Simulation summary

With r²SCAN ΔSCF on r²SCAN+rVV10 geometries, we obtain for a surface Ta atom (bonded to 5 N, and to Ge of the adsorbate; 0.6 Å below the adsorbate-free surface's top heavy atom) beside reacted GeCl4 (split into Cl2Ge (on Ta) and 2 × Cl (on Ta)) on distorted cubic TaN(100) without adsorbates (coverage 0.65 per nm²) (remark: its lab check passed, but had no case like this; the thin slab distorts; the surface is metastable, as it has a lower form; the slab is probably too thin, so it may be 0.4 eV off; other products may be lower) a Ta 4f7/2 chemical shift referenced to the substrate's own Ta 4f7/2 line of -0.54 eV, a Ta 4f7/2 XPS shift due to initial-state effects, measured from the substrate's own peak of -0.66 eV and a Ta 4f7/2 final-state shift vs. the substrate line of 0.12 eV.

With harmonic transition-state theory on RPBE//rev-vdW-DF2, we obtain for the reaction HI* → H* + I* on Ir(111) precovered with 1.9 (Cp) per nm² (1.61 nm² cell) (remark: the layer rearranges into a lower form than its reference; the layer has a lower arrangement that the search missed; counts from the reactant's rearranged layer; the top may be too high, as its layer is in a higher form than the reactant's; the saddle is mainly another motion than the bond's breaking) a log10 of the forward rate coefficient in s⁻¹ at 200 °C of 9.2, a log10 of the forward rate coefficient in s⁻¹ at 300 °C of 9.7 and a log10 of the forward rate coefficient in s⁻¹ at 400 °C of 10.1.

Calculations on HMe-amd adsorbed on Al/Cu-terminated θ-CuAl2(101) (HMe-amd: N,N'-dimethylacetamidine) with RPBE//rev-vdW-DF2 (remark: the same calculation in rev-vdW-DF2 missed its lab check) yield an adsorption energy E_ads (negative = bound) of -0.50 eV and an E_form (ref. CH4(g), NH3(g), H2(g)) of 4.82 eV.

Calculations on an O atom (neighbours Zn at 1.94 Å (which has 4 O), Zn at 2.02 Å (4 O), Zn at 2.10 Å (4 O), In at 2.11 Å (5 O)) in amorphous indium zinc oxide with an atomic In:Zn ratio of 1:5 (defect-free, quenched sample 3, 1 eV broadening, energy scale calibrated to ZnO's measured peak) with LAK with a full core hole on r²SCAN geometries (remark: such values missed their lab check; a learned potential made the glass) yield an oxygen K-edge photoabsorption onset (defined by σ reaching 0.25 Mb) of 531.42 eV, a centre of gravity of the oxygen K-edge X-ray absorption spectrum over 528–548 eV of 538.27 eV, an E_peak (O K-edge XAS, peak 1 of 4) of 532.7 eV, an O K-edge absorption peak energy (2nd of 4 peaks) of 534.9 eV, an energy of the 3rd of 4 peaks in the O K-edge XAS spectrum of 537.2 eV and an oxygen K-edge absorption peak energy (4th of 4 peaks) of 538.8 eV.

Calculations on polar o-ZrO2 co-doped on the cation sublattice with Ca (6.25%) and W (6.25%) (stress-free, one quasi-random Zr28Ca2W2O64 cell, lowest unconstrained path found for polarization reversal in 32 formula units) with r²SCAN+rVV10 (remark: not checked against measurements) yield a polarization switching barrier of 14.0 meV per formula unit.

Calculations on the reaction Hf(MeCp)* → Hf* + (MeCp)* on Si-terminated HfSi(210) (axes b < c < a) with harmonic transition-state theory on r²SCAN+rVV10//rev-vdW-DF2 (remark: the same calculation in rev-vdW-DF2 missed its lab check on barriers; a much lower path may exist) yield a log10 of the forward rate coefficient in s⁻¹ at 200 °C of -11.3, a log10 of the forward rate coefficient in s⁻¹ at 300 °C of -7.1, a log10 of the forward rate coefficient in s⁻¹ at 400 °C of -4.1 and a log10 of the backward rate constant in site⁻¹ s⁻¹ at 300 °C and unit coverages of 9.5.

With HSE06 ΔSCF on r²SCAN+rVV10 geometries, we obtain for a surface Si atom (bonded to O and 2 C, and to O of the adsorbate; 1.2 Å below the adsorbate-free surface's top heavy atom) beside reacted EtCOOH (turned into C4H9O2 (with CH3 from the slab, on Si)) on OSiMe3- and OH-terminated amorphous SiO2 (2.1 and 2.1 per nm², respectively) (coverage 0.69 per nm²) (remark: its lab check passed, but had no case like this; one small patch, and a learned potential made the glass; the surface is metastable, as it has a lower form; other products may be lower) an E_B(Si 2p3/2) (adsorbate-free surface E_vac = 0, calibrated to one experimental line) of 106.23 eV and a Si 2p3/2 chemical shift referenced to the substrate's own Si 2p3/2 line of -2.19 eV.

Calculations on CH3CH(CH3)OH adsorbed on Mo(110) with an I precoverage of 5.3 nm⁻² (1.12 nm² cell) with rev-vdW-DF2 yield a d_min(O–Mo), adsorbate O to surface Mo of 2.27 Å, a length of the C–C bond in the adsorbed state of 1.52 Å and a d_C–O of the adsorbed species of 1.47 Å.

With HSE06 on r²SCAN geometries, we obtain for a Zn atom (bonded to 5 O; 3.84 Å from the defect) at an O vacancy holding one H (charge +1; as H on metal; the missing O was bonded to 1 In, 1 Ga and 1 Zn; nearest metals Ga at 1.9 Å, Zn at 2.2 Å, Zn at 2.7 Å, In at 3.0 Å and Ga at 3.7 Å) in amorphous In-Ga-Zn oxide (In:Ga:Zn = 2:1:2) (remark: such values missed their lab check; a learned potential made the glass; the sign means little, as η is near 1) a zinc-67 quadrupolar coupling C_Q of -13.2 MHz.

With r²SCAN ΔSCF on r²SCAN+rVV10 geometries, we obtain for a Hf atom (bonded to 4 Cl, and to 2 S and Zn of the surface) of intact adsorbed HfCl4 on bare zinc-blende ZnS(110) (coverage 0.82 per nm²) (remark: not checked against measurements; less sure, as electrons probably drifted into a level that the hole pulls down; less sure for a transition metal in a compound) a ΔBE(Hf 4f7/2) vs. gas-phase HfCl4 (reference Hf bonded to 4 Cl) of -1.47 eV and a final-state contribution to the Hf 4f7/2 core-level shift relative to Hf bonded to 4 Cl in gas-phase HfCl4 of -1.54 eV.

Calculations on interstitial H in amorphous In2O3 (in cells of 150 atoms) (Fermi level at the conduction band minimum, against ½H2) with HSE (remark: a learned potential made the glass; not checked against measurements; some of its traps are shallow in r2SCAN, and may ionise in a larger cell) yield a formation energy standard deviation among defect sites, charge -1 of 0.75 eV.

Calculations on an O vacancy next to 2 substitutional N on 2 neighboring O sites, near the interface of amorphous Al2O3 on amorphous InGaZnO4 (5.1 Å into the amorphous Al2O3 from interface 1) with HSE (remark: one site in one model; the defect moves or rebonds away from this site; an unsure charge correction; this method missed its lab check) yield a Fermi level above the amorphous InGaZnO4 VBM at which charge states +6 and +5 have equal formation energy of 1.14 eV.

With r²SCAN, we obtain for the Ni-doped Σ5 (001) twist grain boundary of fcc Rh (substituting for Rh, 2.77 solute atoms per nm²) a shortest Ni–Rh interatomic distance of 2.62 Å, a Bader charge on the nickel solute of 0.23 e and a grain boundary expansion relative to the clean boundary, measured along the boundary normal of -0.06 Å.

Calculations on the band of the antisymmetric Si-C stretch of CH3 bonded to Si (mixed with the rock of CH3 bonded to Si; the lower in wavenumber of 2 such; 2 modes per cell) at the reacting site after the step N-H* + SiMe3(NMe2) → N-SiMe3* + HNMe2 on a-Si3N4 with 4.3 NH2 sites/nm² and 4.3 NH sites/nm² (1.2 nm² cell) with r²SCAN+rVV10 (remark: such values missed their lab check in r2SCAN+rVV10; one small patch, and a learned potential made the glass; the product may have lower forms) yield a position of the band's lowest-lying mode in the harmonic approximation of 676 cm-1 and a harmonic wave number of the uppermost mode in the band of 682 cm-1.

Calculations on cleavage through a sheet of Al on Ru sites in the (0001) plane of Ru in P63/mmc (7.9 Al per nm² or 1 per 2 primitive cells of the plane, neutral cell, cut between atomic planes 2.13 Å apart) with r²SCAN (remark: r2SCAN probably overstates the clean faces' magnetism) yield a rigid-body separation energy E_sep at a crack opening of 0.25 Å of 0.397 J/m2, a rigid-body separation energy E_sep at a crack opening of 0.45 Å of 1.010 J/m2, a rigid-body separation energy E_sep at a crack opening of 0.54 Å of 1.310 J/m2, a rigid-body separation energy E_sep at a crack opening of 0.65 Å of 1.676 J/m2, a rigid-body separation energy E_sep at a crack opening of 0.9 Å of 2.446 J/m2 and a rigid-body separation energy E_sep at a crack opening of 1.4 Å of 3.544 J/m2.

With RPBE, we obtain for an unbroken Si-O bond near the interface of monoclinic HfO2(001) on top of amorphous SiO2 (0.6 Å into the amorphous SiO2 from interface 1, total charge 0, reaction: Si-O + NH3 → Si-NH2 + H-O) (remark: one path at one site in one model; the bonds that change differ from those named; not checked against measurements) a reaction energy (negative = exothermic) of 0.30 eV.

With LAK on r²SCAN geometries, we obtain for an O atom (bonded to 3 In and 1 Ga; 3.56 Å from the defect) at an O vacancy with one H 2.6 Å away (charge -1; as H on metal; the missing O was bonded to 2 In and 2 Zn; the metals nearest to the vacant site are Zn at 1.6 Å, In at 1.9 Å, In at 2.1 Å, Zn at 2.5 Å and Zn at 3.5 Å) in a-In–Ga–Zn–O with cation ratio In:Ga:Zn = 2:1:1 (remark: such values missed their lab check; a learned potential made the glass; metals trap two of the electrons, and in HSE06 such forms are almost never as stable as charge +1) a C_Q(¹⁷O) of 3.10 MHz.

Calculations on a C atom (bonded to 2 H, N and C; one of 2 alike) of intact adsorbed trimethyl(pyrrolidino)silane on surface-hydroxylated anatase TiO2(001) (4.7 OH_t/nm²) (coverage 0.78 per nm²) with r²SCAN on r²SCAN+rVV10 geometries (remark: the real surface's full reconstruction is left out; at best metastable, as a reacted form is lower) yield a C Bader charge (ground state) of 0.36 e, a Bader charge of C with the core hole (hole charge included) of -0.79 e, an adsorbate's uptake of Bader electrons in response to core ionisation (overstates the charge transfer) of 0.13 and a highest minus lowest initial-state C 1s core-level shift (CLS) among like atoms of 0.10 eV.

Calculations on an oxygen vacancy (V_O) in the vicinity of the β-Ga2O3(-201)/amorphous Al2O3 interface (5.0 Å into the amorphous Al2O3 from interface 1, at a site bonded to 3 Al) with r²SCAN (remark: one site in one model; a lower structure may be missing; the same calculation in HSE06 missed its lab check) yield a disproportionation energy U_eff for 2 D^q → D^(q+1) + D^(q−1), q = +1 of -0.80 eV.

Calculations on the reaction AlH2(EtCp)* → AlH2* + (EtCp)* on Al/Ru-terminated RuAl(110) with harmonic transition-state theory on r²SCAN+rVV10//rev-vdW-DF2 (remark: the same calculation in rev-vdW-DF2 missed its lab check on barriers; close to its periodic image, so may depend on the cell's size; the barrier may be too low, as DFT didn't follow the whole path; the slab's lower magnetic state isn't used) yield a log10 of the backward rate constant in site⁻¹ s⁻¹ at 300 °C and unit coverages of 3.2 and a log10 of the reaction probability per gas-surface collision at 300 °C of 0.0.

With HSE, we obtain for a nitrogen–calcium defect pair (N_O–Ca_Hf) in monoclinic hafnia (charge 0, spin 1/2, on the O site with 3 Hf at a mean 2.08 Å, about C1 symmetry, nucleus: O with 4 Hf at 2.15 to 2.27 Å, 3.6 Å from the atom with the most spin) an oxygen-17 hyperfine interaction tensor eigenvalue closest to zero of -1.75 MHz, a ¹⁷O A-tensor eigenvalue of intermediate magnitude of -1.81 MHz, a principal component of A(¹⁷O) with the largest absolute value of -4.48 MHz and a core-polarization contribution to the ¹⁷O isotropic hyperfine coupling constant of 0.56 MHz.

Calculations on gaseous HfC17H35NO5 in the saturated vapor over solid Hf2(C8H14NO2)2(OiPr)6 (C8H14NO2 has SMILES COCCN=C(C)C=C(C)[O-]) (molecular crystal, space group P-1, 1 formula unit per primitive cell, hypothetical packing copied from the Zr analogue) with r²SCAN-D4//rev-vdW-DF2 (remark: the same calculation in rev-vdW-DF2 missed its lab check on differences between like compounds; melting and decomposition are ignored; this method overstates metal-organics' vapor pressures, on average over tenfold) yield a molar fraction at a saturation vapour pressure of 1 Torr of 0.86.

Calculations on a single Pt adatom at a close-packed step on vicinal V(110) with RPBE (remark: the program warned about an electronic state) yield an energy at the lower step edge relative to the terrace of -0.361 eV.

Calculations on a vacancy–yttrium defect pair (V_O–Y_Al) in α-aluminum oxide (net spin 0 μB at charge 0 and 1 μB at charge -1) with HISS (remark: such values missed their lab check) yield a vertical optical emission energy, conduction band to defect, charge 0 before capture of 0.44 eV, an E_opt (vertical), electron photoionization to the conduction band from charge -1 of 3.11 eV, a classical (Franck-Condon) emission energy for radiative hole capture at charge -1 of 6.34 eV and a Franck-Condon photoionization energy for hole release from charge 0 of 9.00 eV.

With DD-PBE0 on r²SCAN geometries, we obtain for Co interstitial in a-Zn2SiO4 (mean over cells' lowest sites) (remark: not checked against measurements; a learned potential made the glass; charge or spin leaves the guest in some cells; an electronic state is unsure; this method may prefer other sites) a (+2/0) charge transition level above the VBM of 4.44 eV and an acceptor ionization energy (0/-1) of 5.31 eV.

Calculations on an O atom (bonded to 1 In and 2 Zn; to 2 In and 2 Zn without the defect; 3.39 Å from the defect) at an O vacancy holding two H (charge +2; as one H on metal and a hydroxyl; the missing O was bonded to 1 In and 2 Zn; nearest metals Zn at 1.7 Å, In at 2.1 Å, Zn at 2.5 Å, In at 3.4 Å and In at 3.5 Å) in amorphous indium zinc oxide with an atomic In:Zn ratio of 2:1 with r²SCAN (remark: such values missed their lab check; a learned potential made the glass) yield a C_Q(¹⁷O) of 4.70 MHz and an EFG tensor asymmetry of 0.80.

Calculations on one N2 molecule in amorphous SnO2 (at one cell's lowest site, centred 1.88 Å from the nearest atom of the undisturbed glass, closest contact N to O 2.39 Å, at rest) with r²SCAN+rVV10 (remark: a learned potential made the glass; for the intact gas, which may also react with the glass) yield a rigid-host harmonic ω_max of the guest of 2470 cm-1, an ω_harm of the guest (2nd highest mode, fixed host) of 330 cm-1, a harmonic wavenumber ν̃ of the 3rd highest guest mode in a rigid glass matrix of 300 cm-1, a 4th highest harmonic frequency from the guest-only partial Hessian of 270 cm-1, a 5th highest harmonic frequency from the guest-only partial Hessian of 240 cm-1 and a 6th highest harmonic frequency from the guest-only partial Hessian of 230 cm-1.

With HSE, we obtain for the Si dangling bond backed by Si_2O, with added OH, in the interface region of HfSiO4 on a Si(001) substrate (0.6 Å into the Si from interface 2, the lower (001) face of Si against HfSiO4) (remark: one site in one model) a net magnetic moment (spin only) in charge state 0 of 0.00 Bohr magnetons.

Calculations on molybdenum at an interstitial site in 4H-silicon carbide (4H polytype, charge +3, spin 3/2, about C3v symmetry, nucleus: C with 4 Si at 1.88 to 2.06 Å and 1 Mo at 2.11 Å, 2.11 Å from the atom with the most spin, mean of 3 alike) with r²SCAN on HSE06 geometries (remark: the ground state is unsure; in a test radical the isotropic part was over 25% off the all-electron value) yield an A_iso(¹³C) of 7.59 MHz and a dipolar part of the ¹³C hyperfine interaction, (A∥ − A_iso)/2 of -3.14 MHz.

Calculations on a tungsten-for-titanium substitution in tetragonal STO in I4/mcm, tetragonal (charge +1, spin 1/2, about C1 symmetry, nucleus: Ti with 6 O at 1.89 to 2.00 Å, 3.92 Å from the atom with the most spin) with DD-PBE0 on HSE06 geometries (remark: some of the distortion may be the host's own) yield a Voronoi spin population of the atom of 0.083 electrons.

Calculations on the reaction Co(acac)2* + H* → Co(acac)* + Hacac* on Si-terminated CoSi2(111) precovered with 8.1 H per nm² (1.49 nm² cell, Hacac: acetylacetone (enol), acac: acetylacetonate) with harmonic transition-state theory on r²SCAN+rVV10//rev-vdW-DF2 (remark: the same calculation in rev-vdW-DF2 missed its lab check on clean surfaces' barriers; the layer has a lower arrangement that the search missed; the barrier may be too high, as the path starts above the reactants' lowest state; DFT didn't follow the whole path; may be too fast, as any rise to the separated fragments isn't counted) yield a log10 of the site-normalized forward rate constant in s⁻¹ at unit coverages, 200 °C of 1.5, a log10 of the site-normalized forward rate constant in s⁻¹ at unit coverages, 300 °C of 3.8 and a log10 of the site-normalized forward rate constant in s⁻¹ at unit coverages, 400 °C of 5.4.

Calculations on Re on W's site in amorphous W2C (mean over sites) with PBEsol on r²SCAN geometries (remark: not checked against measurements; a learned potential made the glass; sites were chosen for an easy hop of the host's atom) yield a solute–vacancy binding energy for an adjacent W vacancy (positive = attraction) of -0.12 eV, a migration barrier into a neighboring W vacancy of 0.86 eV and a difference in vacancy-mediated diffusion activation energy from W self-diffusion, taken as barrier difference less vacancy binding energy of 0.20 eV.